First-principles data

[DFT (PBEsol)] Cd3AuP6 (space group P-1) (remark: doubtful: the cell and its end members may not have kept one structure): mixing energy relative to Au2P3 and Cd2P3 in the C2/m structure = -24.78 meV/atom